| crystal | system | method | remark | quadrupole coupling constant C_Q of ¹¹⁵In [MHz] | electric field gradient asymmetry parameter |
|---|---|---|---|---|---|
| amorphous InGaZnO4 of low density (5.24 g/cm³) | In atom (bonded to 5 O; to 6 O without the defect; 2.36 Å from the defect) at an O vacancy (charge 0; the missing O was bonded to 2 In and 1 Ga; nearest metals In at 2.4 Å, In at 2.5 Å, Ga at 3.1 Å, Ga at 3.4 Å and In at 3.5 Å) | r2SCAN | such values missed their lab check, which had only other elements; a learned potential made the glass | 121 | 0.87 |